Calculated properties

Task: estimate the r2SCAN on HSE06 geometries result for substitutional titanium on the magnesium site complexed with an oxygen vacancy (TiMg–VO) in MgO (charge 0, spin 1, about C4v symmetry, nucleus: Mg with 6 O at 2.09 to 2.11 Å, 3.07 Å from the atom with the most spin, mean of 4 alike).
Answer: ²⁵Mg NQCC -0.39 MHz and atomic spin population (Voronoi partitioning) 0.003 electrons